{"compound": "HgCd3S4", "space_group": "P-43m", "system": "interstitial Co", "method": "the study of a defect (r²SCAN+rVV10, against HSE06's band edges)", "defect formation enthalpy at mid-gap EF under the growth conditions most favourable to the defect [eV]": 1.14, "interstitial formation energy at mid-gap (elemental reference) [eV]": 0.48}
{"compound": "MgCd3S4", "space_group": "P-43m", "system": "Li on Mg's site", "method": "the study of a defect (r²SCAN+rVV10, against HSE06's band edges, with one trapped carrier's self-interaction removed)", "defect formation enthalpy at mid-gap EF under the growth conditions most favourable to the defect [eV]": 0.36}
{"compound": "ordered In₀.₂₅Al₀.₇₅P", "space_group": "P4̄3m", "system": "vanadium substituting for In", "method": "the study of a defect (r²SCAN, against HSE06's band edges)", "defect formation enthalpy at mid-gap EF under the growth conditions most favourable to the defect [eV]": 1.52}
{"compound": "SnTaO3", "space_group": "C2", "system": "interstitial C", "method": "the study of a defect (r²SCAN, against HSE06's band edges)", "defect formation enthalpy at mid-gap EF under the growth conditions most favourable to the defect [eV]": 1.84, "interstitial formation energy at mid-gap (elemental reference) [eV]": 1.84}
{"compound": "TlI-type stannous sulfide", "system": "Caᵢ", "method": "the study of a defect (r²SCAN+rVV10, against HSE06's band edges)", "defect formation enthalpy at mid-gap EF under the growth conditions most favourable to the defect [eV]": 2.48, "interstitial formation energy at mid-gap (elemental reference) [eV]": -1.50}
{"compound": "AlS", "space_group": "R3m", "system": "interstitial Fe", "method": "the study of a defect (r²SCAN+rVV10, against HSE06's band edges)", "defect formation enthalpy at mid-gap EF under the growth conditions most favourable to the defect [eV]": 2.03, "interstitial formation energy at mid-gap (elemental reference) [eV]": 1.12}
{"compound": "Be₂Ge₂As₃P", "space_group": "C2", "system": "B_P", "method": "the study of a defect (r²SCAN, against HSE06's band edges)", "defect formation enthalpy at mid-gap EF under the growth conditions most favourable to the defect [eV]": 2.45, "mid-gap defect formation energy minimised over sites and allowed chemical potentials [eV]": 2.45}
{"compound": "PN₅S₃F₂", "space_group": "R3m", "system": "Hᵢ", "method": "the study of a defect (r²SCAN+rVV10, against HSE06's band edges)", "defect formation enthalpy at mid-gap EF under the growth conditions most favourable to the defect [eV]": 0.43}
{"compound": "GaAgTeS", "space_group": "Cc", "system": "K_Ga", "method": "the study of a defect (r²SCAN+rVV10, against HSE06's band edges)", "defect formation enthalpy at mid-gap EF under the growth conditions most favourable to the defect [eV]": 3.02}
{"compound": "yttrium scandium nitride (Y₂ScN₃)", "space_group": "P3̄m1", "system": "Coᵢ", "method": "the study of a defect (r²SCAN, against HSE06's band edges)", "defect formation enthalpy at mid-gap EF under the growth conditions most favourable to the defect [eV]": 2.81, "interstitial formation energy at mid-gap (elemental reference) [eV]": 2.81}
{"compound": "TiGeO4", "space_group": "Cmmm", "system": "Pt on Ti's site", "method": "the study of a defect (r²SCAN, against HSE06's band edges)", "defect formation enthalpy at mid-gap EF under the growth conditions most favourable to the defect [eV]": 0.52}
{"compound": "InAlN2", "space_group": "Pna21", "system": "Cu on Al's site", "method": "the study of a defect (r²SCAN, against HSE06's band edges)", "defect formation enthalpy at mid-gap EF under the growth conditions most favourable to the defect [eV]": 3.53, "mid-gap defect formation energy minimised over sites and allowed chemical potentials [eV]": 3.53}
{"compound": "CdMg₂SeS₂", "space_group": "Cmc2₁", "system": "Ag_Mg", "method": "the study of a defect (r²SCAN+rVV10, against HSE06's band edges, with one trapped carrier's self-interaction removed)", "defect formation enthalpy at mid-gap EF under the growth conditions most favourable to the defect [eV]": 0.54}
{"compound": "rock-salt magnesium monoxide", "system": "Cᵢ", "method": "the study of a defect (r²SCAN, against HSE06's band edges, with one trapped carrier's self-interaction removed)", "defect formation enthalpy at mid-gap EF under the growth conditions most favourable to the defect [eV]": 8.08, "interstitial formation energy at mid-gap (elemental reference) [eV]": 8.08}
{"compound": "tetragonal silicon(IV) sulfide", "system": "F_S", "method": "the study of a defect (r²SCAN, against HSE06's band edges)", "defect formation enthalpy at mid-gap EF under the growth conditions most favourable to the defect [eV]": 1.64}
{"compound": "magnesium mercury telluride (Mg₂HgTe₃)", "space_group": "Cc", "system": "Pᵢ", "method": "the study of a defect (r²SCAN+rVV10, against HSE06's band edges, with one trapped carrier's self-interaction removed)", "defect formation enthalpy at mid-gap EF under the growth conditions most favourable to the defect [eV]": 2.25, "interstitial formation energy at mid-gap (elemental reference) [eV]": 2.25}
{"compound": "B1 zinc monoxide", "system": "Cl_O", "method": "the study of a defect (r²SCAN, against HSE06's band edges)", "defect formation enthalpy at mid-gap EF under the growth conditions most favourable to the defect [eV]": 1.03}
{"compound": "BeZnSi₂N₄", "space_group": "I4̄", "system": "Seᵢ", "method": "the study of a defect (r²SCAN, against HSE06's band edges)", "defect formation enthalpy at mid-gap EF under the growth conditions most favourable to the defect [eV]": 9.89, "interstitial formation energy at mid-gap (elemental reference) [eV]": 8.38}
{"compound": "ZnSnAsP", "space_group": "I212121", "system": "interstitial N", "method": "the study of a defect (r²SCAN, against HSE06's band edges)", "defect formation enthalpy at mid-gap EF under the growth conditions most favourable to the defect [eV]": 3.35, "interstitial formation energy at mid-gap (elemental reference) [eV]": 2.32}
{"compound": "yttrium bismuth oxide (Y₃BiO₆)", "space_group": "R3̄", "system": "Ta_Y", "method": "the study of a defect (r²SCAN, against HSE06's band edges)", "defect formation enthalpy at mid-gap EF under the growth conditions most favourable to the defect [eV]": 2.74}
{"compound": "NbSb₃O₈", "space_group": "P1", "system": "Ta_Sb", "method": "the study of a defect (r²SCAN, against HSE06's band edges, with one trapped carrier's self-interaction removed)", "defect formation enthalpy at mid-gap EF under the growth conditions most favourable to the defect [eV]": 0.21}
{"compound": "barium magnesium oxide (BaMgO₂)", "space_group": "P3₁21", "system": "Feᵢ", "method": "the study of a defect (r²SCAN, against HSE06's band edges)", "defect formation enthalpy at mid-gap EF under the growth conditions most favourable to the defect [eV]": 2.00, "interstitial formation energy at mid-gap (elemental reference) [eV]": 2.00}
{"compound": "calcium vanadium nitride (Ca₇V₃N₉)", "space_group": "P2₁/m", "system": "Sn_V", "method": "the study of a defect (r²SCAN, against HSE06's band edges, with one trapped carrier's self-interaction removed)", "defect formation enthalpy at mid-gap EF under the growth conditions most favourable to the defect [eV]": 4.11}
{"compound": "wurtzite indium monoarsenide", "space_group": "P6₃mc", "system": "B_As", "method": "the study of a defect (r²SCAN, against HSE06's band edges)", "defect formation enthalpy at mid-gap EF under the growth conditions most favourable to the defect [eV]": 2.93}
{"compound": "ordered Mg₀.₂₅Zn₀.₇₅Se", "space_group": "I4̄2m", "system": "As_Se", "method": "the study of a defect (r²SCAN, against HSE06's band edges)", "defect formation enthalpy at mid-gap EF under the growth conditions most favourable to the defect [eV]": 0.82}
{"compound": "CdHgTeS", "space_group": "R3m", "system": "Hᵢ", "method": "the study of a defect (r²SCAN+rVV10, against HSE06's band edges)", "defect formation enthalpy at mid-gap EF under the growth conditions most favourable to the defect [eV]": 1.11}
{"compound": "strontium niobium oxide (SrNb₈O₁₄)", "space_group": "Pbam", "system": "Mgᵢ", "method": "the study of a defect (r²SCAN, against HSE06's band edges)", "defect formation enthalpy at mid-gap EF under the growth conditions most favourable to the defect [eV]": 0.11, "interstitial formation energy at mid-gap (elemental reference) [eV]": -1.90}
{"compound": "SnMg₂GeP₄", "space_group": "I4̄", "system": "Cu_Sn", "method": "the study of a defect (r²SCAN, against HSE06's band edges, with one trapped carrier's self-interaction removed)", "defect formation enthalpy at mid-gap EF under the growth conditions most favourable to the defect [eV]": 2.51, "mid-gap defect formation energy minimised over sites and allowed chemical potentials [eV]": 2.51}
{"compound": "Ca2Hf3O8", "space_group": "C2/m", "system": "interstitial Fe", "method": "the study of a defect (r²SCAN, against HSE06's band edges)", "defect formation enthalpy at mid-gap EF under the growth conditions most favourable to the defect [eV]": 1.18, "interstitial formation energy at mid-gap (elemental reference) [eV]": 1.18}
{"compound": "aluminum tin oxide (Al₂SnO₅)", "space_group": "Cmcm", "system": "Coᵢ", "method": "the study of a defect (r²SCAN, against HSE06's band edges)", "defect formation enthalpy at mid-gap EF under the growth conditions most favourable to the defect [eV]": 0.68, "interstitial formation energy at mid-gap (elemental reference) [eV]": 0.68}
{"compound": "zinc molybdenum oxide (Zn₃Mo₂O₉)", "space_group": "P2₁/m", "system": "Agᵢ", "method": "the study of a defect (r²SCAN, against HSE06's band edges)", "defect formation enthalpy at mid-gap EF under the growth conditions most favourable to the defect [eV]": 1.07, "formation energy of interstitial Ag at mid-gap, referenced to elemental Ag [eV]": 1.07}
{"compound": "aluminum bismuth phosphide (Al₂BiP)", "space_group": "I4̄2d", "system": "Co_Al", "method": "the study of a defect (r²SCAN+rVV10, against HSE06's band edges)", "defect formation enthalpy at mid-gap EF under the growth conditions most favourable to the defect [eV]": 3.07}